Computed values

According to optB88-vdW//rev-vdW-DF2, cleavage of Si2H6* to 2 SiH3* on Si-terminated NbSi2(10-12) at 3.9 N(CH3)2 nm⁻² precoverage (surface cell area 1.53 nm²) (remark: the same calculation in rev-vdW-DF2 missed its lab check on clean surfaces' barriers; the layer rearranges into a higher form than its reference, and a lower one may exist; an earlier saddle may be higher; the clean surface's value is doubtful) has an energy of the transition state less that on the clean surface, both relative to the gas of 0.64 eV.
At the r2SCAN level, the F–vacancy complex (F_i–V_Si) in 4H-SiC [P63mc, hexagonal] (ground-state structure at each charge state q) (remark: the spin is unsure; not checked against measurements) shows a relaxation volume (charge 0) of 7.2 Å³, a slope of the formation energy with tensile biaxial strain in the (001) plane (charge 0) of -153 meV/% and a slope of the formation energy with tensile strain under uniaxial stress along [100] (charge 0) of -61 meV/%.
At the RPBE//r²SCAN+rVV10 level, the etch step H2O2(g) → H2O (near the surface, with no covalent bond to it) + O (on the site's own Ge and its neighbour Si), with the surface's Ge-Si (the named bond) parted (the first reaction of H2O2 near the Ge-Si dimer bond of (*Si)2(*SiH)GeH) on Si0.5Ge0.5(100)-(2×1), with one H on each dimer atom (near the site: one Si atom starts bonded to H at 1.49, Ge at 2.38, Ge at 2.39, Ge at 2.44 Å, 1.22 nm² cell) (remark: r2SCAN+rVV10 missed its lab check on barriers; another bond may react more easily; one random arrangement of the alloy) shows an activation barrier (from the adsorbed state) of 0.65 eV, a transition-state energy (relative to the separated reactants) of 0.75 eV, a reverse barrier of 4.66 eV and an overall barrier (largest rise from any state to a later one) of 0.75 eV.
According to LAK with a full core hole on r²SCAN geometries, an O atom (neighbours Ga at 1.83 Å (which has 4 O), Ga at 1.93 Å (4 O), Ga at 2.13 Å (5 O), Zn at 2.24 Å (4 O)) in amorphous Ga-Zn oxide (Ga:Zn = 5:1) (defect-free, quenched sample 1, 1 eV broadening, energy scale calibrated to ZnO's measured peak) (remark: not checked against measurements; a learned potential made the glass) has a peak cross-section of the O K-edge absorption (1st of 3 peaks) of 1.48 Mb, a peak cross-section of the O K-edge absorption (2nd of 3 peaks) of 0.63 Mb and a peak cross-section of the O K-edge absorption (3rd of 3 peaks) of 0.49 Mb.
According to HSE06 on r²SCAN geometries, an O atom (bonded to 1 In and 3 Zn; 3.28 Å from the defect) at an O vacancy (charge +2; the missing O was bonded to 1 In, 1 Ga and 2 Zn; nearest metals Zn at 1.9 Å, Zn at 2.2 Å, Ga at 2.4 Å, In at 2.6 Å and Zn at 3.1 Å) in amorphous InGaZnO_x (In/Ga/Zn molar ratio 5/1/6) (remark: such values missed their lab check; a learned potential made the glass) has a quadrupole coupling C_Q of ¹⁷O of -2.35 MHz.
At the DD-PBE0 on HSE06 geometries level, the Si–Fe complex (Si_Ga–Fe_Ga) in monoclinic Ga2O3 (charge +1, spin 5/2, on the Ga site with 4 O at a mean 1.84 Å and the Ga site with 6 O at a mean 2.00 Å, about Cs symmetry, nucleus: Fe with 6 O at 1.95 to 2.12 Å, part of the defect and with the most spin) shows a net spin on the atom (in its Voronoi cell) of 4.327 electrons.
At the LAK on r²SCAN geometries level, an O atom (bonded to 2 In and 2 Zn; 3.32 Å from the defect) at interstitial H (charge -1; as H on metal; nearest metals In at 1.8 Å, In at 1.9 Å, Zn at 3.0 Å, In at 3.2 Å and Ga at 3.2 Å) in amorphous InGaZnO_x (In/Ga/Zn molar ratio 3/2/1) (remark: such values missed their lab check; a learned potential made the glass; usually not the lowest form at this charge; includes a lasting rearrangement of the glass) shows a quadrupole coupling C_Q of ¹⁷O of -2.35 MHz.
According to ωB97X-D3(BJ), an intermediate of the gas-phase ligand exchange Ru(MeCp)2 + AlCl3 → Ru(MeCp)Cl + Al(MeCp)Cl2 (2S+1 = 1, both reactant-side and product-side bonds present) has an entropy at 298 K and 1 bar relative to the separated reactants of -151.6 J/(mol K) and a total Hirshfeld charge on the first reactant's atoms of 0.27 e.
According to HSE06, the H–Al complex (H_i–Al_Si) in hafnon (HfSiO4) (charge +1, spin 1/2, about C1 symmetry, nucleus: O with 1 Si at 1.63 Å and 2 Hf at 2.12 to 2.33 Å, 2.67 Å from the atom with the most spin) has a principal ¹⁷O hyperfine value (smallest in size) of 0.73 MHz, a principal ¹⁷O hyperfine value (middle in size) of 0.91 MHz, a principal ¹⁷O hyperfine value (largest in size) of -30.5 MHz and a core-polarization part of the isotropic ¹⁷O hyperfine coupling of 8.51 MHz.
According to HSE06, Sn on Hf's site next to interstitial N in monoclinic HfO2 [P21/c] (in its lowest form at each charge) (remark: the supercell may bias an open shell's anisotropy; not checked against measurements) has a lowest principal value of the elastic dipole (positive if it expands the crystal) (charge 0) of -3.7 eV, a middle principal value of the elastic dipole (positive if it expands the crystal) (charge 0) of 9.3 eV and a highest principal value of the elastic dipole (positive if it expands the crystal) (charge 0) of 14.5 eV.
According to DD-PBE0 on HSE06 geometries, Al-site Ni (Ni_Al) in alpha-Al2O3 [R-3c, rhombohedral] (charge 0, spin 1/2, about C1 symmetry, nucleus: Ni with 6 O at 1.87 to 2.01 Å, part of the defect and with the most spin) has a net spin on the atom (in its Voronoi cell) of 0.907 electrons.
At the RPBE level, Rh at the Σ11 (332)[1-10] STGB in bcc Mo (one segregated atom for every 0.93 nm² of boundary) (remark: only its sign in r2SCAN was checked against measurements) shows a Rice-Wang change in the work of separation per solute atom (negative if embrittling) (solute at its most stable site on either fracture surface) of 0.19 eV.
At the harmonic transition-state theory on rev-vdW-DF2 level, the reaction HCOOH* → CHOH* + O* on Ru(0001) precovered with 1.3 hfac per nm² (1.59 nm² cell, hfac: hexafluoroacetylacetonate) (remark: this method missed its lab check on clean surfaces' barriers; an adsorbed state may be short-lived) shows a log10 of the forward rate constant in s⁻¹ (200 °C) of 2.6, a log10 of the forward rate constant in s⁻¹ (300 °C) of 4.2 and a log10 of the forward rate constant in s⁻¹ (400 °C) of 5.4.
According to HSE06, the Zn–Ta complex (Zn_Sn–Ta_Sn) in rutile SnO2 [P42/mnm, tetragonal] (charge 0, spin 1/2, about Cs symmetry, nucleus: Ta with 6 O at 1.86 to 2.09 Å, part of the defect, 4.92 Å from the atom with the most spin) (remark: transition-metal guests' couplings missed their lab check; the isotropic part lacks core polarization; in a test radical the isotropic part was over 25% off the all-electron value) has an axial ¹⁸¹Ta hyperfine coupling b (A∥ = a + 2b) of 0.08 MHz.
At the r2SCAN level, the Au_Si defect near the interface of a HfO2/SiO2 stack on Si-strained Si0.75Ge0.25(001) (3.0 Å below interface 1 on the Si0.75Ge0.25 side, top SiO2/Si0.75Ge0.25(001) interface) (remark: one site in one model; one charge is only metastable) shows a transition level above valence band of Si0.75Ge0.25 (-1/-2) of 0.61 eV.
According to r2SCAN, a Ga atom (bonded to 4 O; to 5 O without the defect; 2.40 Å from the defect) at an O vacancy (charge +2; the missing O was bonded to 3 In and 1 Ga; nearest metals In at 2.0 Å, In at 2.2 Å, Ga at 2.4 Å, In at 2.8 Å and Zn at 3.6 Å) in InGaZnO4 (amorphous, low density, 4.75 g/cm³) (remark: not checked against measurements; a learned potential made the glass; includes a lasting rearrangement of the glass; without the cell's charged background, about 0.2 eV higher per unit of positive charge; with the core hole its sign may differ) has an initial-state Ga 1s binding-energy shift (relative to its element's mean in the defect-free film) of -0.21 eV and an initial-state Ga 1s binding-energy shift (relative to the same atom without the defect) of -0.23 eV.
At the r²SCAN molecular dynamics level, the recoil ejection of H from the surface of Si(110)–H (one H per top Si atom) modified by 4.8 nm⁻² of added H (topmost H, bonded to 1 surface Si atom, initial velocity along the outward normal, 1.25 nm² supercell, T = 0 K) (remark: this method missed its lab check on differences between elements' cohesive energies; from the kinematics of one elastic head-on hit from behind, so not a sputtering threshold) shows a minimum He ion energy to give the threshold recoil of 6.13 eV, a minimum Ne ion energy to give the threshold recoil of 21.8 eV, a minimum Ar ion energy to give the threshold recoil of 41.1 eV, a minimum Kr ion energy to give the threshold recoil of 83.9 eV, a minimum Xe ion energy to give the threshold recoil of 130 eV and a minimum electron energy to give the threshold recoil of 1.81 keV.
At the r2SCAN level, a-In-Ga-Zn-O (In:Ga:Zn = 1:3:6) containing an O_i defect (defect charge state -1, O forming bonds of 1.85 Å with Ga and of 1.90 and 2.07 Å with Zn) (remark: a learned potential made the glass) shows a Bader charge of that O of -1.28 e.
At the RPBE on r²SCAN geometries level, Al-site K (K_Al) in AlMo3 [Pm-3n, cubic] (remark: not checked against measurements) shows a solution energy (against bulk K and bulk Al) of 8.54 eV.
At the r²SCAN with HSE06 band edges level, Al-site Mn (Mn_Al) in ordered In0.25Al0.75P [P-43m, cubic] (atomically ordered alloy) (remark: less sure for a partly filled d or f shell; the host's gap may be too narrow; this method missed its lab check) shows a transition level above valence band (+1/0) of 0.45 eV, a transition level below conduction band (+1/0) of 1.95 eV, a transition level above valence band (0/-1) of 0.84 eV and a transition level below conduction band (0/-1) of 1.57 eV.
At the LAK ΔSCF on r²SCAN geometries level, a Ga atom (neighbours O at 1.80, 1.87 and 1.94 Å; H at 1.61 Å; nearest metal Ga at 3.19 Å; 1.61 Å from the defect) at an O vacancy holding two H (charge +2; as one H on metal and a hydroxyl; the missing O was bonded to 2 Ga and 1 Zn; nearest metals Ga at 1.8 Å, Zn at 2.2 Å, Ga at 2.9 Å, Zn at 3.1 Å and Ga at 3.2 Å) in amorphous Ga-Zn oxide (Ga:Zn = 1:1) (remark: not checked against measurements; a learned potential made the glass; without the cell's charged background, about 0.2 eV higher per unit of positive charge) shows a core-level Ga 2p binding-energy shift (relative to its element's mean in the defect-free film) of 0.50 eV.
At the PBEsol on rescaled r²SCAN geometries level, a free-standing 1.33 nm diameter [010] nanowire of IrSi [Pnma] (32 atoms per repeat, as Ir16Si16, 300 K, current along the wire) (remark: not checked against measurements) shows a ballistic conductance (Fermi level shifted by -0.2 eV) of 11.1 G₀, a ballistic conductance (Fermi level shifted by -0.1 eV) of 11.2 G₀, a ballistic conductance (Fermi level shifted by +0.1 eV) of 12.2 G₀ and a ballistic conductance (Fermi level shifted by +0.2 eV) of 11.9 G₀.
According to HSE06-D3(BJ)//r²SCAN+rVV10, the reaction Si2Cl6 → SiCl3* + SiCl3* (dissociative adsorption; SiCl3 = trichlorosilyl) on bare Cu2O(111) (1.24 nm² supercell) has a calculated gap of the thin slab with its surface states (before the step) of 2.05 eV, a highest occupied level of the slab (before the step, relative to vacuum) of -5.84 eV and a lowest unoccupied level of the slab (before the step, relative to vacuum) of -3.79 eV.
According to HSE06, an Ge-backed O dangling bond (one Ge neighbour) near the GeO2/Ge(110) interface (1.6 Å into the amorphous GeO2 from interface 1, EF at the VBM of Ge, vs. H2 molecules) (remark: one site in one model; the defect moves or rebonds away from this site; its rebonding leaves an atom further out short of a bond; not checked against measurements) has a formation energy from the H-passivated site (charge 0) of 1.51 eV.